Calculated properties

ordered Hf0.5Zr0.25Ti0.25S2 (C2/m), isolated sheet, thickness of 2 layers by PBE+D3(BJ) → E_vac − E_VBM 6.16 eV
TiTaAl2 (Cmmm) by PBEsol → density of states N(E) averaged over approximately E_F ± 0.4 eV 0.625 states/eV per atom
diaspore (HAlO2), (110)-oriented surface, 5.5 Å slab by PBE+D4 (remark: doubtful: the cells may differ in a second way, such as a distortion that only some of them made, so their differences needn't come from the stated change) → conduction band minimum below the vacuum level 3.50 eV
NbVO5 (Cm), (010) surface, 7.4 Å film by PBE → E_vac − E_VBM 7.12 eV